First-principles data

CsRb2KH4 [P4/mmm], (001) plane strained biaxially by -1.5% by PET-OMat-S (machine-learned potential) => minimum optical phonon frequency ω_min at the Γ point (imaginary modes negative) 41.94 cm-1
TiIr [Cmmm], (001) plane strained biaxially by +1.5% by hybrid DFT (HSE06) (remark: without LO-TO splitting) => highest Γ-point phonon frequency 309 cm-1